1. InGaZnO4 (No. 10), tin-vacancy pair (Sn_Ga–Va_Zn), Ga and Zn ordered in rows, charge 0, spin 1/2, about C1 symmetry, nucleus: Zn with 4 O at 1.96 to 2.01 Å, 4.4 Å from the atom with the most spin: r2SCAN on HSE06 geometries (remark: this charge is never the stable one; the isotropic part lacks core polarization) isotropic hyperfine coupling constant of ⁶⁷Zn -4.89 MHz, b(⁶⁷Zn) (hyperfine convention A∥ = a + 2b) 0.88 MHz
2. wurtzite ZnO, vacant zinc site (Va_Zn), charge +1, spin 3/2, about C3v symmetry, nucleus: Zn with 4 O at 1.94 to 2.01 Å, 2.01 Å from the atom with the most spin, mean of 3 alike: DD-PBE0 on HSE06 geometries (remark: the isotropic part lacks core polarization) isotropic hyperfine coupling constant of ⁶⁷Zn -6.41 MHz, b(⁶⁷Zn) (hyperfine convention A∥ = a + 2b) 0.79 MHz
3. diamond cubic Si (Fd-3m), N on Si's site next to Zn on Si's site, charge 0, spin 1/2, about Cs symmetry, nucleus: Zn with 3 Si at 2.39 to 2.48 Å and 1 N at 2.40 Å, part of the defect, 2.48 Å from the atom with the most spin: DD-PBE0 on HSE06 geometries (remark: the isotropic part lacks core polarization) isotropic hyperfine coupling constant of ⁶⁷Zn -16.5 MHz, b(⁶⁷Zn) (hyperfine convention A∥ = a + 2b) 8.28 MHz